Calculations on F on O's site in amorphous In2O3 (at an O site originally bonded to In at 2.05 Å, In at 2.11 Å, In at 2.20 Å, In at 2.23 Å, Fermi level at the conduction band minimum, against ½F2 and ½O2) with DD-PBE0 (remark: a learned potential made the glass; not checked against measurements; one site in one model) yield a formation energy (charge +1) of -1.19 eV.
With HSE06, we obtain for near-interface C_Si in SiO2/4H-SiC (polar faces) (4H-SiC(000-1)/SiO2, C face, interface 2, 1.4 Å inside the SiC, site coordination 4 C) (remark: one site in one model; one charge is only metastable; includes a wider rearrangement of the stack; this method missed its lab check; includes rebonding) a vertical level above valence band of 4H-SiC (charge -2 to -1) of 1.15 eV, a relaxation energy after the vertical transition (charge -2 to -1) of 2.17 eV and a mass-weighted displacement ΔQ between the charge states (-1/-2) of 10.5 amu^½ Å.
With HSE06, we obtain for a near-interface Si vacancy in SiO2/Si(111) (0.9 Å deep in the Si from interface 1, site with 1 O and 3 Si bonds) (remark: one site in one model; the carrier is trapped on other atoms nearby) a net spin moment (charge state -2) of 0.00 μB and a shortest distance across the vacancy, O-Si (charge state -2) of 3.36 Å.
Calculations on HfBr4⁺ → Br⁺ + HfBr3 in the gas phase with ωB97M-V//ωB97X-D3(BJ) (remark: not checked against measurements) yield a dissociation energy at 0 K of 5.68 eV.
Calculations on the gas-phase dissociative ionization e⁻ + GeMe(NH2)2 → Ge(NH2)2 + CH3⁺ + 2 e⁻ with CCSD(T)//ωB97X-D3(BJ) (remark: not checked against measurements) yield a thermochemical threshold energy at 0 K of 10.81 eV.
With HSE06 on r²SCAN geometries, we obtain for the metal atom (of those within 4 Å) whose 1s level changes most at an O vacancy (charge +2) in amorphous In-Ga-Zn oxide (In:Ga:Zn = 4:2:3) (remark: such values missed their lab check; a learned potential made the glass; some sites aren't minima in HSE06; some sites include a lasting rearrangement of the glass) a size of the quadrupole coupling C_Q of ⁶⁷Zn (mean over 11 sites where that is Zn) of 36.1 MHz, a size of the quadrupole coupling C_Q of ⁶⁷Zn (lowest of 11 sites where that is Zn) of 12.6 MHz, a size of the quadrupole coupling C_Q of ⁶⁷Zn (highest of 11 sites where that is Zn) of 60.0 MHz, a scatter (1σ) of the size of the quadrupole coupling C_Q of ⁶⁷Zn (over 11 sites where that is Zn) of 15.3 MHz, a size of the quadrupole coupling C_Q of ⁶⁷Zn (mean over the 3 sites where it's bonded to 3 O) of 54.8 MHz and a size of the quadrupole coupling C_Q of ⁶⁷Zn (mean over the 8 sites where it's bonded to 4 O) of 29.1 MHz.
Calculations on an ordered monolayer of the carboxylic acid C3H6O2 (R-COOH → RCOO* + ½ H2, R = ethyl) on adsorbate-free Cu(111) surface (4.55 × 10¹⁴ molecules/cm², 1 per cell) with r²SCAN+rVV10 on rev-vdW-DF2 geometries (remark: not checked against measurements) yield a reaction energy per molecule (from the uncoated surface and the gas, negative if favourable) of -0.95 eV and a work function of the uncoated surface of 4.94 eV.
With a collision-limit estimate on ωB97M(2)//PBE0-D3(BJ), we obtain for the gas-phase reaction MoCp(CO)2(NO) → Mo(CO)2(NO) + Cp (remark: not checked against measurements; far from the other functionals) a log10 of an upper bound on the high-pressure rate constant in s⁻¹ (200 °C) of -38.5, a log10 of an upper bound on the high-pressure rate constant in s⁻¹ (300 °C) of -28.1 and a log10 of an upper bound on the high-pressure rate constant in s⁻¹ (400 °C) of -20.8.